compound	symmetry	system	theory	remark	K$_{0}$ [GPa]
TiV$_{2}$Mn	Fm$\bar{3}$m	cell parameters taken from TiV$_{2}$Mo	DFT-r2SCAN	doubtful	110
Mg$_{2}$ZrRu$_{4}$Ge	P4/mmm	-	DFT-PBEsol	-	180
HgCd4Se2Te3	R3m	-	MACE-MPA-0+D3(BJ) (machine-learned potential)	-	41
LuZnPO	R$\bar{3}$m	-	DFT-PBEsol	-	114
Ni$_{3}$Sb$_{4}$	C2/m	-	MACE-MPA-0 (machine-learned potential)	-	92
AlW$_{5}$	C2/m	-	DFT-r2SCAN	-	269
Sc$_{3}$As$_{2}$Se	P$\bar{3}$m1	-	DFT-PBEsol	-	90
Hg2Cd2SeTe3	P3m1	-	MACE-MPA-0 (machine-learned potential)	-	35
HfCo$_{4}$Zn$_{2}$Ge	P4/mmm	-	MACE-MPA-0 (machine-learned potential)	-	187
CrRu$_{2}$ZnHg	Pmmn	-	DFT-PBEsol	-	144
Hf$_{5}$Ga$_{2}$C$_{3}$	R$\bar{3}$m	-	MACE-MPA-0 (machine-learned potential)	-	142
HfZr2Co9	R-3m	-	MACE-MPA-0 (machine-learned potential)	-	178
Co2NiIrAl4	Pmm2, orthorhombic	-	MACE-MPA-0 (machine-learned potential)	-	199
Sc$_{6}$AlGaO	P4/nmm	-	SevenNet-0 (machine-learned potential)	-	106
Au$_{4}$Ag$_{4}$Ge	I4/mmm	-	MACE-MPA-0 (machine-learned potential)	-	95
MnAl6Sn2	P-62m	-	MACE-MPA-0 (machine-learned potential)	-	63
CsPo	P6$_{3}$/mmc	-	DFT-PBEsol	-	15
Hf$_{4}$NbC$_{5}$	I4/m	-	SevenNet-l3i5 (machine-learned potential)	-	254
CsSnSbBr$_{6}$	P312	-	DFT-r2SCAN	-	11
Sr2PbS3	Immm	-	MACE-MPA-0 (machine-learned potential)	-	48
La$_{2}$CoIn$_{8}$	P4/mmm	-	SevenNet-l3i5 (machine-learned potential)	-	56
Ta$_{3}$AgAu$_{2}$Zn$_{6}$	Cmmm	-	DFT-PBEsol	-	154
V$_{3}$WC$_{4}$	P4/mmm	-	MACE-MPA-0 (machine-learned potential)	-	343
TiNi$_{2}$Zn	P4/mmm	-	DFT-HSE06	-	153
Fe$_{4}$Ir$_{2}$GaSn	P$\bar{4}$m2	-	DFT-PBEsol	-	210
KRb2Pb2Cl8	P-1, triclinic	-	PET-MAD-S 1.6 (machine-learned potential)	-	8
Ge3SeTe2	P3m1	-	DFT-r2SCAN	-	33
Cd$_{5}$MgSe$_{4}$Te$_{2}$	P3m1	-	DFT-PBEsol	-	47
BaCuPS$_{4}$	I$\bar{4}$	-	DFT-r2SCAN	-	35
FeRhPtAu$_{5}$	Pmm2	-	DFT-PBEsol	-	192
RbScTe$_{2}$	P6$_{3}$/mmc	-	SevenNet-0 (machine-learned potential)	-	25
VCrPt$_{6}$	P$\bar{6}$m2	-	DFT-PBEsol	-	267